Simulation summary

[HSE06] (100) RuRh2Pt surface (space group #139), d_slab = 7.6 Å: density of states within about 0.2 eV of the Fermi level = 1.138 states/eV per atom
[v2-sregTM] Ti2Nb2C3 (space group C2/m), (001) surface, 15.8 Å film: density of states within about 0.2 eV of the Fermi level = 0.557 states/eV per atom
[PBEsol] NiCu4Al2 (space group R3m), (11-20) surface, 6.6 Å film: density of states within about 0.2 eV of the Fermi level = 0.464 states/eV per atom
[MS-PBEl] (100) BaLaBi surface (space group #139), d_slab = 9.9 Å: density of states within about 0.2 eV of the Fermi level = 1.158 states/eV per atom
[r2SCAN] Ti3Al7 (space group #12): density of states within about 0.2 eV of the Fermi level = 0.444 states/eV per atom
[PBEsol] (100) Bi3Sb2Te2 surface (space group #12), d_slab = 7.2 Å: density of states within about 0.2 eV of the Fermi level = 0.564 states/eV per atom
[HISS+SOC] LuCd, (110) film, about 13 Å thick: density of states within about 0.2 eV of the Fermi level = 0.547 states/eV per atom
[optPBE-vdW] TiCr2, slab cut parallel to the (10-10) plane, ~8 Å thick, outermost Cr replaced by Fe: density of states within about 0.2 eV of the Fermi level = 1.181 states/eV per atom, spin polarisation near the Fermi level = -1.88 %, largest spin moment on one atom = 1.150 μB
[LDA] Mg3YSc3 (space group P63/m), (0001) surface, 13.1 Å film: density of states within about 0.2 eV of the Fermi level = 1.750 states/eV per atom
[vdW-DF2] Au5Zn2Al2 (space group #12): density of states within about 0.2 eV of the Fermi level = 0.259 states/eV per atom
[HSE12s] (101) Ta3B2 surface (space group #127), d_slab = 8.7 Å: density of states within about 0.2 eV of the Fermi level = 0.364 states/eV per atom
[HSE06] (100) TaNb2C3 surface (space group #129), d_slab = 6.3 Å: density of states within about 0.2 eV of the Fermi level = 0.324 states/eV per atom
[PBEsol] (010) Pd3Te2 surface (space group #72), d_slab = 10.9 Å: density of states within about 0.2 eV of the Fermi level = 0.624 states/eV per atom
[HLE17] ScZrN2 (space group #123): density of states within about 0.2 eV of the Fermi level = 0.249 states/eV per atom, mean Fermi velocity = 7.954 10⁵ m/s
[r2SCAN] Ir2PdSn4 (space group #166): density of states within about 0.2 eV of the Fermi level = 0.400 states/eV per atom
[LDA] VRu3, (111) film, about 9 Å thick, with Ni for the outermost Ru: density of states within about 0.2 eV of the Fermi level = 1.181 states/eV per atom
[optPBE-vdW] Ca2CuFeO3S, slab cut parallel to the (100) plane, thickness: approx. 8 Å: density of states within about 0.2 eV of the Fermi level = 0.297 states/eV per atom, spin polarisation near the Fermi level = -41.38 %, largest spin moment on one atom = 3.716 μB
[EV93] (001) Ag4Cu5 surface (space group #2), d_slab = 17.5 Å: density of states within about 0.2 eV of the Fermi level = 0.303 states/eV per atom
[HISS] Ti2Te (space group I4/mmm), (100) surface, 8.7 Å film: density of states within about 0.2 eV of the Fermi level = 0.450 states/eV per atom
[vdW-DF-cx] MgAu4CuAl2 (space group R-3m), (10-10) surface, 3.9 Å film: density of states within about 0.2 eV of the Fermi level = 0.300 states/eV per atom
[HSE06] (110) CuPtSb surface (space group #64), d_slab = 9.8 Å: density of states within about 0.2 eV of the Fermi level = 0.335 states/eV per atom
[r2SCAN] Mn2Ga2Sn (space group P-3m1): density of states within about 0.2 eV of the Fermi level = 0.794 states/eV per atom, spin polarisation near the Fermi level = -66.30 %, largest spin moment on one atom = 3.255 μB
[HSE12s] (010) MgPd3P surface (space group #11), d_slab = 7.8 Å: density of states within about 0.2 eV of the Fermi level = 0.365 states/eV per atom
[PBEsol] Mg6PtAg2 (space group P-3m1), (10-10) surface, 8.1 Å film (remark: doubtful: the cells may differ in a second way, such as a distortion that only some of them made, so their differences needn't come from the stated change): density of states within about 0.2 eV of the Fermi level = 0.437 states/eV per atom
[LDA] Co3Ni8 (space group C2/m), (100) surface, 11.3 Å film: density of states within about 0.2 eV of the Fermi level = 1.373 states/eV per atom, spin polarisation near the Fermi level = -70.70 %, largest spin moment on one atom = 1.774 μB
[HSE06] Ag6Al, slab cut parallel to the (101) plane, approximately 9 Å thick, {771} in cubic notation, with gold replacing the outermost silver (remark: doubtful): density of states within about 0.2 eV of the Fermi level = 0.264 states/eV per atom
[PBEsol] Sc4Ni2ZnGa (space group #166): density of states within about 0.2 eV of the Fermi level = 0.672 states/eV per atom, shear modulus (Hill average) = 43.60 GPa, Young's modulus (Hill average) = 114.5 GPa, elastic constant C11 = 165.2 GPa, elastic constant C12 = 74.69 GPa, elastic constant C13 = 66.20 GPa
[LDA] CrV2MoN4 (space group P3m1): density of states within about 0.2 eV of the Fermi level = 0.441 states/eV per atom
[WC] Nb2Sn3 (space group Cmce), (001) surface, 10.6 Å film: density of states within about 0.2 eV of the Fermi level = 0.673 states/eV per atom
[r2SCAN+SOC] (100) Zr8Au surface (space group #139), d_slab = 9.6 Å: density of states within about 0.2 eV of the Fermi level = 1.216 states/eV per atom
[PBEsol] (010) Ti3Nb surface (space group #38), d_slab = 4.7 Å: density of states within about 0.2 eV of the Fermi level = 1.603 states/eV per atom
[HSE06] (10-10) PtB surface (space group #164), d_slab = 10.6 Å: density of states within about 0.2 eV of the Fermi level = 0.183 states/eV per atom